Calculated properties

PET-MAD-S 1.6 (machine-learned potential) predicts that orthorhombic calcium peroxide (Pna21, orthorhombic) has an atomic volume of 12.4 A^3/atom.

hybrid DFT (HSE06) gives rhombohedral Zr-V-Mn compound Zr2VMn (R-3m, rhombohedral) (remark: doubtful: the cells may be in different spin or electronic states, so their differences needn't come from the stated change) an atomic volume of 19.9 A^3/atom.

TASK predicts that ZnLaScCd (I-4m2) (on the lattice of MgLaScCd) has a calculated bandgap energy of 0.00 eV.

DFT-PBEsol predicts that cubic SnC2N4 (Pn-3m, cubic) (remark: doubtful) has a mh* (harmonic average over directions) of 1.919 m0.

PET-OMAD-S (machine-learned potential) gives stannite copper cadmium tin sulfide (I-42m, tetragonal) (-1.2% uniaxial strain along [001]) a strain energy Es of 0.357 meV per atom and a uniaxial stress σ (positive in tension) of -0.451 GPa.

SevenNet-0 (machine-learned potential) predicts that rhombohedral CoIr3Sb4Se4 (R3, rhombohedral) has an atomic volume of 20.0 A^3/atom.

r²SCAN+D3(BJ) gives rhombohedral YMgNS (R-3m, rhombohedral) (remark: without LO-TO splitting) an ω_max(Γ) of 513 cm-1.

PET-OMat-S (machine-learned potential) predicts that K2PbCl6 (P-3m1) (remark: without LO-TO splitting) has an ω_max(Γ) of 252 cm-1.

PET-OMat-S (machine-learned potential) gives tetragonal beryllium zinc mercury telluride BeZn2HgTe4 (P-42m, tetragonal) a lowest zone-center optical phonon frequency (negative if imaginary) of 35.25 cm-1.

DFT-PBEsol predicts that InGa2P3 (Cmc21) (+2.4% biaxial strain in the (100) plane) (remark: doubtful) has an average electronic part of the relative permittivity of 11.05 and a long-wavelength index of refraction (isotropic average) of 3.324.

DFT-PBEsol predicts that orthorhombic Li3Nb3FeOs2Sn3 (Imm2, orthorhombic) has a bulk modulus B0 of 172 GPa.

DFT (r2SCAN) gives tetragonal rubidium nickel bromide Rb2NiBr5 (I4mm, tetragonal) a net magnetic moment μ of 0.12 μB/atom.